First-principles data

Q: What does MS2 give for Y2GaInN4 (space group I-4m2)?
A: The atomic volume is 13 Å3/atom.

Q: What does DFT-PBEsol give for GeBiSbS4 (space group I-4m2) (at 8 GPa)?
A: The atomic volume is 21 Å3/atom.

Task: estimate the DFT (r2SCAN) result for hexagonal Hf3Ru2 intermetallic (space group P6_3/m, no. 176).
Answer: mass density 12.50 g cm⁻³, mean nearest-neighbor separation 2.613 Å, cell length a 6.914 Å, lattice parameter c 4.733 Å and ⟨d⟩ from the Hf site to its 13 NNs 3.137 Å

Task: estimate the DFT-PBEsol result for a sheet of PtSe2 (platinum selenide) (+2.4% uniaxial strain in its plane, at right angles to a shortest lattice vector, other dimensions held).
Answer: mean nearest-neighbor separation 2.504 Å, distance between the outermost atomic planes 2.542 Å, smallest first-neighbour distance of platinum 2.504 Å and longest Pt–neighbour distance in the first coordination sphere 2.517 Å